SOGGA gives Bi replacing Te in AgCuAl₂Te₄ (I4̄, tetragonal) (on 1 of 16 sublattice sites) a calculated widest gap near the Fermi level of 0.739 eV and a calculated gap between filled and empty levels of 0.000 eV.
r²SCAN+SOC gives the (100) face of TiIr₅ (Cmmm, orthorhombic) (slab thickness = 7.6 Å) a work function of 5.04 eV.
DFT (r2SCAN) gives Zr₃MoRu₂Si₃ (Cm, monoclinic) a density of states within about 0.4 eV of the Fermi level of 0.344 states/eV per atom.
DFT (r2SCAN) predicts that the (100) face of RuPt₄Pd₃ (I4/mmm, tetragonal) (slab thickness = 3.9 Å) has a work function of 5.41 eV.
vdW-DF3-opt1 gives WMoCu₂Al₈ (P312, trigonal) a density of states within about 0.4 eV of the Fermi level of 0.577 states/eV per atom.
DFT (LDA) gives Cs₂KRbTe₆ (Cm, monoclinic) a hole mass (harmonic mean over directions) of 1.132 m_e.
SevenNet-0 (machine-learned potential) gives Sr2CN2ClBr (Cm) a shear modulus (Hill average) of 13.09 GPa, a Young's modulus (Hill average) of 35.07 GPa and a Poisson's ratio (Hill average) of 0.340.
MACE-MPA-0+D3(BJ) (machine-learned potential) gives Hf₃PtS₈ (P2/m, monoclinic) a formation energy of -1.33 eV/atom.
DFT (PBEsol) gives the (110) face of β-cristobalite-type germanium dioxide (I4̄2d, tetragonal) (slab thickness = 7.2 Å) an ionization energy of 8.13 eV.
rVV10 predicts that PtSe4 (P21/c) (remark: without LO-TO splitting) has a highest zone-center phonon frequency of 224 cm-1.
hybrid DFT (HSE06) gives a neutral vacancy on the Ba sublattice (4-fold site) in Ba₃PtO₄ (I4/mmm, tetragonal) (supercell of 32 atoms) a calculated widest gap near the Fermi level of 2.175 eV, a calculated gap between filled and empty levels of 0.362 eV, a net spin moment of the cell of 2 μB and a largest spin moment on one atom of 0.544 μB.
OFR2 gives Bi replacing Nb in K₂NbSnO₆ (Fm3̄m, cubic) (on 1 of 4 sublattice sites) a density of states within about 0.4 eV of the Fermi level of 0.506 states/eV per atom.
MACE-MPA-0 (machine-learned potential) predicts that the (110) surface of GdCrO4 (I41/amd) (7.6 Å film) has a surface energy of 0.69 J/m2.
HISS predicts that the (110) face of Hf₃Zr₂C₅ (I4/mmm, tetragonal) (slab thickness = 6.9 Å) has a work function of 3.84 eV.
HSE12 gives the (112̄0) face of CoCuSnBi (P3m1, trigonal) (slab thickness = 4.1 Å) (remark: doubtful: it includes the strain energy of another functional's geometry) a surface energy of 0.93 J/m2.
DFT (PBEsol) gives a neutral vacancy on the Ba sublattice (site 1 of 2) in Ba₃FeSn₂O₉ (P3̄m1, trigonal) (supercell of 30 atoms) a density of states within about 0.4 eV of the Fermi level of 0.263 states/eV per atom, a spin polarisation near the Fermi level of -1.41 %, a net spin moment of the cell of 6.286 μB and a largest spin moment on one atom of 2.306 μB.